DFT (PBEsol) gives antiperovskite InNSc3 (space group Pm-3m) (P = 1.5 GPa) a DOS within ~0.2 eV of E_F of 0.453 states/eV per atom.
DFT (PBEsol) gives Co10CuNi (space group Cm) a DOS within ~0.4 eV of E_F of 0.990 states/eV per atom, a spin polarisation in the vicinity of the Fermi level of -51.02 % and a highest spin magnetic moment among all atomic sites of 1.590 μ_B.
PET-OMAD-S (machine-learned potential) gives Pd5Cu (space group Cmmm) (+1.5% biaxial strain in the (001) plane) an elastic strain energy of 2.090 meV/atom and an average in-plane stress (tensile positive) of 1.550 GPa.
PET-MAD-S 1.6 (machine-learned potential) gives Zr2PbP (space group P63/mmc) (-1.5% biaxial strain in the (10-10) plane) an elastic strain energy of 4.535 meV/atom and an average in-plane stress (tensile positive) of -2.078 GPa.
RS-DDH gives Mg2O4Sn (space group C2/m) (uniaxial [100] strain of +1.5%) a calculated lowest direct bandgap of 5.402 eV.
LDA (VWN) predicts that Fe5Pb (space group P4/mmm) has a magnetic moment of 2.11 μB per atom.
HISS predicts that Pt2Cu2Zn (space group R-3m) has a DOS within ~0.2 eV of E_F of 0.274 states/eV per atom.
r2SCAN+rVV10 predicts that BrClFH3Pb (space group Pnma) (at the lattice parameters of SnH3BrClF) has a m_h* (harmonic average over directions) of 2.561 m_0.
SevenNet-0 (machine-learned potential) predicts that AsGaNi5 (space group P4/mmm) has a C44 of 73.96 GPa, a Poisson's ratio (Hill) of 0.380, a polycrystalline longitudinal sound velocity of 5.487 km/s, a speed of sound (shear waves, polycrystal) of 2.411 km/s and an elastic-constant Debye temperature T_D of 351.2 K.
r2SCAN+D4 predicts that α-Li3N (+2% equibiaxial strain in (0001), other strain components zero) has an elastic strain energy of 4.257 meV/atom and an average in-plane stress (tensile positive) of 3.000 GPa.
SOGGA gives Ni7Si (space group Fm-3m) (uniaxial [111] strain of -1.2%) a DOS within ~0.2 eV of E_F of 1.292 states/eV per atom, a spin polarisation in the vicinity of the Fermi level of -59.20 %, a highest spin magnetic moment among all atomic sites of 0.509 μ_B, an elastic strain energy of 1.743 meV/atom and a uniaxial stress σ (positive in tension) of -4.470 GPa.
rev-vdW-DF2 gives Ge2SeTe (space group Pmn21) (-1.2% biaxial strain in the (010) plane) an elastic strain energy of 2.178 meV/atom and an average in-plane stress (tensile positive) of -1.082 GPa.
DFT (PBEsol) predicts that O4SbTa (space group Cmc21) has an E_form of -2.24 eV per atom.
PET-OMat-S (machine-learned potential) predicts that Cu2LaNi2Ti (space group P-3m1) has an average volume per atom of 16.6 Å³ per atom.
r2SCAN meta-GGA gives Mg4CdHgSn2Se8 (space group Pm) a mean distance between the tin site and the 4 closest atoms of 3.003 Å.
r2SCAN meta-GGA gives Au2GaLaO4 (space group C2/m) an E_form of -1.75 eV per atom.